First-principles data

chalcopyrite CuAlS2, (110) surface plane, t_film = 5.7 Å
functional: r2SCAN+D3(BJ)
remark: doubtful: it includes the strain energy of another functional's geometry
surface energy per unit area: 0.76 J m⁻²

Y2CO [R-3m, No. 166]
functional: r2SCAN
formation energy from the elements: -1.99 eV/atom

Mn2ZrSnO6 [R3], Bi substituting for Sn, 1 in 4
functional: PBEsol
calculated largest energy gap near the Fermi level: 0.731 eV
calculated HOMO-LUMO gap: 0.000 eV

ZrSn3S8 [C2/m, No. 12], neutral v_{S} (site 1 of 4), 24 atoms/cell
functional: PBE+D3(BJ)
average outward displacement of the defect's nearest neighbors: 0.021 angstrom
maximum host-atom displacement Δr_max: 0.629 angstrom

RuAl, film with its surfaces parallel to the (110) planes, ≈12 Å thick, Al → Ti substitution at the outermost Al sites
functional: rev-vdW-DF2
average DOS within approximately ±0.2 eV of the Fermi level: 0.655 states/eV per atom

SnSSe [Imma, No. 74], (110) surface plane, t_film = 10.6 Å
functional: r2SCAN+D3(BJ)
remark: doubtful: it includes the strain energy of another functional's geometry
surface energy per unit area: 0.46 J m⁻²

Zn6S5Te [P3m1, No. 156], Cu_{Zn} (site 2 of 6), sublattice concentration 1/18
functional: PBE
substitution energy E_sub: 1.05 eV

SnPb2SiCGe3 [Amm2, No. 38]
functional: r2SCAN
average DOS within approximately ±0.2 eV of the Fermi level: 0.113 states/eV per atom

TiSiO4 [F-43m, No. 216]
functional: PBEsol
⟨ε∞⟩: 2.598
zero-frequency electronic refractive index (directional average): 1.612
linear birefringence (e-ray index minus o-ray index): 0.000

HfZrN2 [Pmmn, No. 59], (001) surface plane, t_film = 16.5 Å
functional: rev-vdW-DF2
remark: doubtful: it includes the strain energy of another functional's geometry
surface energy per unit area: 2.43 J m⁻²

Ge3Si7 [Cm, No. 8]
functional: r2SCAN
remark: doubtful: the k-points may have missed a band edge, or a crossing of bands
calculated largest energy gap near the Fermi level: 0.837 eV
calculated HOMO-LUMO gap: 0.837 eV
measured: Si0.70Ge0.30 (alloy, amorphous): optical gap = 1.5 eV (film, hydrogenated amorphous alloy)

HfSSe [P-3m1]
functional: PBE0
calculated largest energy gap near the Fermi level: 1.728 eV
calculated HOMO-LUMO gap: 1.728 eV

Ga2TeSe [P6_3mc, No. 186]
functional: r2SCAN+D3(BJ)
unit-cell parameter a: 3.918 angstrom
cell parameter along the c axis: 16.52 angstrom

Ru3Ga [P63/mmc], (0001) surface, 10.8 Å film
functional: PBEsol
WF: 4.84 eV

TaW2 [Fmmm, No. 69], (001) surface plane, t_film = 20.2 Å
functional: PET-OMat-S (machine-learned potential)
surface energy per unit area: 3.20 J m⁻²

Ba2LaNbO6 [C2/m, No. 12], (010) surface plane, t_film = 12.1 Å
functional: PBEsol
ionization energy: 5.03 eV